Formula	Case	Theory	Remark	Quadrupole coupling C_Q of ¹⁷O [MHz]	Field-gradient asymmetry η
amorphous InGaZnO4	O atom (bonded to 1 In and 3 Zn; to 1 In and 2 Zn without the defect; 2.75 Å from the defect) at interstitial H (charge -1; as H on metal; nearest metals Zn at 1.6 Å, In at 1.9 Å, Zn at 2.6 Å, Ga at 3.0 Å and In at 3.3 Å)	DFT-r2SCAN	such values missed their lab check; a learned potential made the glass; usually not the lowest form at this charge	2.68	0.82